We ran optB86b-vdW on a neutral vanadium vacancy defect in Co4VHf (F-43m, cubic) (relative to the pure elements, supercell of 24 atoms) (remark: doubtful: it includes the strain energy of another functional's geometry) and found that its ΔEf is 1.6 eV. When a neutral As vacancy defect (site 7 of 8) in Al4Ga3InAs8 (Pm, monoclinic) (relative to the pure elements, supercell of 64 atoms) is calculated with LDA (remark: doubtful: it includes the strain energy of another functional's geometry), the ΔEf is 3.3 eV. We ran r2SCAN on a neutral Se-on-S antisite defect in Sc4PSe2S (P2/m, monoclinic) (relative to the pure elements, supercell of 32 atoms) and found that its ΔEf is 0.7 eV. When a neutral La vacancy defect (13-fold site) in YLa2Mg (C2/m, monoclinic) (relative to the pure elements, supercell of 32 atoms) is calculated with LDA (remark: doubtful: it includes the strain energy of another functional's geometry), the ΔEf is 1.9 eV. We ran optPBE-vdW on a neutral Mo vacancy defect (next to 2 Mo and 6 V) in Mo3V2 (R-3m, rhombohedral) (Mo-rich environment, 35 atoms per supercell) (remark: doubtful: it includes the strain energy of another functional's geometry) and found that its ΔEf is 3.6 eV. We ran PBEsol on a neutral Sc vacancy defect in Pd5ScS (P4/mmm, tetragonal) (relative to the pure elements, supercell of 28 atoms) and found that its ΔEf is 4.6 eV. We ran r2SCAN on a neutral Al vacancy defect (3-fold site) in Al8InSr5 (R-3m, rhombohedral) (relative to the pure elements, supercell of 28 atoms) and found that its ΔEf is 1.4 eV. We ran r2SCAN on a neutral Bi vacancy (site 1 of 2) in CsRbMg2Bi2 (P4mm) (24-atom cell, from the pure elements) and found that its ΔEf is 3.4 eV. We ran HSE06 on a neutral Ca-on-Sn antisite defect (site 3 of 3) in Sn8IrCa2 (P4/mmm, tetragonal) (relative to the pure elements, supercell of 33 atoms) (remark: doubtful: it includes the strain energy of another functional's geometry) and found that its ΔEf is -0.8 eV. When a neutral Si vacancy defect in Al3Co3Si (R-3m, rhombohedral) (relative to the pure elements, supercell of 28 atoms) is calculated with HSE06 (remark: doubtful: it includes the strain energy of another functional's geometry), the ΔEf is 3.3 eV. We ran HSE06 on a neutral La vacancy defect (12-fold site) in AlAuLa (Imm2, orthorhombic) (relative to the pure elements, supercell of 24 atoms) (remark: doubtful: it includes the strain energy of another functional's geometry) and found that its ΔEf is 3.4 eV. When neutral interstitial Mg in CdMgS2 (R3m, rhombohedral) (relative to the pure elements, supercell of 32 atoms) is calculated with LDA (remark: doubtful: it includes the strain energy of another functional's geometry), the ΔEf is 1.5 eV.